| Crystal | Space group | System | Functional | Work function φ [eV] |
|---|---|---|---|---|
| monoclinic Ag2 Cu7(1 0 0) surface | C2/m | 20.8 Å thick | HSE | 4.25 |